Simulation summary

Formula & System & Method & Remark & Result \\
\hline
bare Cu(111) & reaction [C6H6N]* + SiH3(NSi2H6) → NSi2H6* + [C6H6N]SiH3 at a full inhibitor layer of aniline (bound by aniline → C6H6N* + ½ H2; 5.4 per nm²), less one molecule per cell,, 1.48 nm² cell, gas at 10 Pa & transition-state theory on optB88-vdW//r2SCAN+rVV10 & not checked against measurements; a higher saddle may lie on the way; from a constrained structure, not a true saddle; the top may be a constrained point on the way into the layer; with estimated vibrations & log10 of the rate constant of the reaction from the adsorbed state in s⁻¹ (250 °C) -14.1 \\
Ru(0001), with a quarter layer of O in hcp hollows (2×2) & MoO2Cl2 adsorbed on a full inhibitor layer of butanethiol (bound by BuSH → C4H9S* + ½ H2; 5.7 per nm²), less one molecule per cell,, 1.76 nm² cell & transition-state theory on optB88-vdW//r2SCAN+rVV10 & not checked against measurements; it binds more strongly between the inhibitors; rates may be too high at low temperature; the reference layer relaxed to a lower form; with estimated vibrations & Arrhenius activation energy of molecular desorption (400 °C) 0.51 eV; log10 of the rate constant of molecular desorption in s⁻¹ (250 °C) 11.5; log10 of the rate constant of molecular desorption in s⁻¹ (400 °C) 12.6 \\
amorphous Si3N4 with 4.3 NH2 and 4.3 NH per nm² & reaction APTES → SiC9H23NO3* (in which the surface's N-Si bond parts; APTES = (3-aminopropyl)triethoxysilane), 1.16 nm² cell, gas at 10 Pa & transition-state theory on optB88-vdW//r2SCAN+rVV10 & r2SCAN+rVV10 missed its lab check on sticking probabilities; its edge-sharing tetrahedra may be unusually reactive; one patch of a glass that a learned potential made; other bonds change too; the slab has a lower form & log10 of the reverse rate constant in s⁻¹ (250 °C) -2.8 \\
bare W(110) slab & reaction AlCl3 → AlCl2* + Cl* at a full inhibitor layer of butanethiol (bound by BuSH → C4H9S* + ½ H2; 6.1 per nm²), 1.48 nm² slab cell, gas phase at 10 Pa & transition-state theory on rev-vdW-DF2//r2SCAN+rVV10 & not checked against measurements; from a constrained structure, not a true saddle; the inhibitors move aside, over an unknown barrier; the top may be a constrained point on the way into the layer; with estimated vibrations & Arrhenius activation energy of the reaction from the adsorbed state (250 °C) 3.04 eV; log10 of the rate constant of the reaction from the adsorbed state in s⁻¹ (250 °C) -16.5; log10 of the reverse rate constant in s⁻¹ (250 °C) -8.4; log10 of the reaction probability per collision (250 °C) -30.2 \\
amorphous SiO2 surface bearing 4.1 OH groups per nm² & reaction [C8H17O3P]H* + HfCp(NMe2)3 → [C8H17O3P]Hf(C5H5)(NMe2)2* + HNMe2 (HfCp(NMe2)3 = (cyclopentadienyl)tris(dimethylamido)hafnium) at a full inhibitor layer of octylphosphonic acid (bound by OctPO3H2 + OH* → PC8H18O3* + H2O; 4.1 per nm²), 1.45 nm² slab cell, gas phase at 10 Pa & transition-state theory on rev-vdW-DF2//r2SCAN+rVV10 & not checked against measurements; from a constrained structure, not a true saddle; one patch of a glass that a learned potential made; the slab has a lower form; with estimated vibrations & Arrhenius activation energy of the reaction from the adsorbed state (250 °C) 5.14 eV; log10 of the rate constant of the reaction from the adsorbed state in s⁻¹ (250 °C) -39.3; log10 of the reaction probability per collision (250 °C) -53.5 \\
amorphous HfO2 surface bearing 6.7 OH groups per nm² & H2O adsorbed on a full inhibitor layer of butanoic acid (bound by nPrCOOH + OH* → C4H7O2* + H2O; 5.0 per nm²), 1.19 nm² slab cell, gas phase at 10 Pa & transition-state theory on HSE06-D3(BJ)//r2SCAN+rVV10 & r2SCAN+rVV10 missed its lab check on layers' densities and losses; one patch of a glass that a learned potential made & log10 of the equilibrium fractional coverage by the intact molecule, ignoring reactions (250 °C) -5.6 \\
bare WC(0001), ending in W & reaction Hf(NMe2)4 → C8H23HfN4* + H* (by C-H scission; Hf(NMe2)4 = tetrakis(dimethylamido)hafnium) at a full inhibitor layer of (dimethylamino)trimethylsilane (bound by SiMe3(NMe2) → SiC4H12N* + CH3*; 1.1 per nm²), 0.88 nm² cell & r2SCAN+rVV10 & not checked against measurements; other bonds change too & reaction energy (from the separated reactants to the adsorbed products) -1.24 eV \\
amorphous Al2O3 with 7.2 OH per nm² & reaction GaCl3 → GaCl2* + Cl* at a full inhibitor layer of aniline (bound by aniline + OH* → C6H6N* + H2O; 4.5 per nm²), 1.11 nm² cell, gas at 10 Pa & transition-state theory on rev-vdW-DF2//r2SCAN+rVV10 & not checked against measurements; one patch of a glass that a learned potential made; the slab has a lower form; with estimated vibrations & log10 of the rate constant of the reaction from the adsorbed state in s⁻¹ (250 °C) 2.1 \\
bare Mo(110) slab & MoO2Cl2 adsorbed on a full inhibitor layer of benzoic acid (bound by PhCOOH → C7H5O2* + ½ H2; 2.0 per nm²), less one molecule per cell,, 1.54 nm² slab cell, gas phase at 10 Pa & transition-state theory on optB88-vdW//r2SCAN+rVV10 & not checked against measurements; with estimated vibrations & log10 of the equilibrium fractional coverage by the intact molecule, ignoring reactions (400 °C) 0.0 \\
clean TiN(100) surface & dicobalt hexacarbonyl tert-butylacetylene adsorbed, A = 1.16 nm² per cell & optB88-vdW//r2SCAN+rVV10 & not checked against measurements; the adsorbed molecule has a nearly broken bond & molecular adsorption energy (negative if bound) -2.51 eV \\
bare Co(0001) & MoCl5 adsorbed on a full inhibitor layer of butylphosphonic acid (bound by BuPO3H2 → PC4H10O3* + ½ H2; 5.4 per nm²), less one molecule per cell,, 1.47 nm² cell, gas at 10 Pa & transition-state theory on r2SCAN+rVV10 & not checked against measurements; each molecule is taken to wait as the bound ion; it binds more strongly between the inhibitors; the adsorbed precursor is ionized, so this holds only at about one per cell; with estimated vibrations & log10 of the equilibrium fractional coverage by the intact molecule, ignoring reactions (400 °C) -2.7 \\
Si(100)-2×1:Cl, with a single Cl on every dimer atom & MoCl5 adsorbed, 1.18 nm² slab cell, gas phase at 10 Pa & transition-state theory on rev-vdW-DF2//r2SCAN+rVV10 & not checked against measurements & log10 of the equilibrium fractional coverage by the intact molecule, ignoring reactions (250 °C) -10.0 \\